Within r2SCAN meta-GGA, monoclinic barium diselenite [P2$_{1}$/c] is found to have a rms displacement at 298 K (O, a) of 0.128 Å, a rms displacement at 298 K (O, b) of 0.137 Å and a rms displacement at 298 K (O, c) of 0.130 Å.
rhombohedral Hf$_{6}$O (hafnium oxide) [R-3] was studied in r2SCAN meta-GGA, where its rms displacement at 298 K (Hf, c) equals 0.062 Å, its rms displacement at 298 K (Hf, perpendicular to c) equals 0.065 Å, its rms displacement at 298 K (O, c) equals 0.068 Å and its rms displacement at 298 K (O, perpendicular to c) equals 0.071 Å.
Within r2SCAN meta-GGA, tetragonal CeOsSi (cerium osmium silicide) [P4/nmm] is found to have a rms displacement at 298 K (Ce, c) of 0.080 Å, a rms displacement at 298 K (Ce, perpendicular to c) of 0.081 Å, a rms displacement at 298 K (Os, c) of 0.087 Å, a rms displacement at 298 K (Os, perpendicular to c) of 0.057 Å, a rms displacement at 298 K (Si, c) of 0.086 Å and a rms displacement at 298 K (Si, perpendicular to c) of 0.072 Å.
Within r2SCAN+rVV10, rhombohedral cesium dichloroiodide [R-3m] is found to have a rms displacement at 298 K (Cs, c) of 0.180 Å, a rms displacement at 298 K (Cs, perpendicular to c) of 0.171 Å, a rms displacement at 298 K (I, c) of 0.146 Å, a rms displacement at 298 K (I, perpendicular to c) of 0.146 Å, a rms displacement at 298 K (Cl, c) of 0.150 Å and a rms displacement at 298 K (Cl, perpendicular to c) of 0.182 Å.
Within r2SCAN meta-GGA, monoclinic bismuth dioxide [C2/c] is found to have a rms displacement at 298 K (Bi, a) of 0.077 Å, a rms displacement at 298 K (Bi, b) of 0.071 Å, a rms displacement at 298 K (Bi, c) of 0.076 Å, a rms displacement at 298 K (O, a) of 0.091 Å, a rms displacement at 298 K (O, b) of 0.102 Å and a rms displacement at 298 K (O, c) of 0.095 Å.
Sr2MnHfO6 [C2/m] was studied in r2SCAN+U, where its rms displacement at 298 K (Sr, a) equals 0.080 Å, its rms displacement at 298 K (Sr, b) equals 0.083 Å, its rms displacement at 298 K (Sr, c) equals 0.079 Å, its rms displacement at 298 K (Mn, a) equals 0.051 Å, its rms displacement at 298 K (Mn, b) equals 0.050 Å and its rms displacement at 298 K (Mn, c) equals 0.050 Å.
orthorhombic RbPd$_{2}$F$_{5}$ (rubidium palladium fluoride) [Imma] was studied in r2SCAN meta-GGA, where its rms displacement at 298 K (Rb, a) equals 0.157 Å, its rms displacement at 298 K (Rb, b) equals 0.130 Å, its rms displacement at 298 K (Rb, c) equals 0.203 Å, its rms displacement at 298 K (Pd, a) equals 0.113 Å, its rms displacement at 298 K (Pd, b) equals 0.099 Å and its rms displacement at 298 K (Pd, c) equals 0.110 Å.
Within r2SCAN meta-GGA, Ba2Y2CuPtO8 [Pnma] is found to have a rms displacement at 298 K (O, a) of 0.088 Å, a rms displacement at 298 K (O, b) of 0.085 Å and a rms displacement at 298 K (O, c) of 0.084 Å.